Computed values

| Compound | Space group | Case | Method | Electron affinity [eV] |
|---|---|---|---|---|
| AlBAs2 | No. 160 | (11-20) surface, 3.7 Å film | r2SCAN meta-GGA | 3.94 |
| ScAlN2 | P3m1 | (11-20) surface, 10.0 Å film | DFT-LDA | 2.29 |
| PtSSe | No. 164 | ultrathin sheet, 2 layers | PBE+D3(BJ) | 4.30 |
| marcasite-type OsP2 | No. 58 | (010) surface, 5.9 Å film | LAK | 4.81 |
| alpha-NaVO3 | C2/c | (001) surface, 11.1 Å film | DFT (PBE) | 3.61 |
| InGaSe2 | No. 6 | ultrathin sheet, 2 layers | rVV10 | 4.62 |
| BP | No. 194 | ultrathin sheet, 2 layers | rVV10 | 4.72 |
| double perovskite Ba2YTaO6 | No. 225 | (110) surface, 8.9 Å film | PBE0@PBE | 2.41 |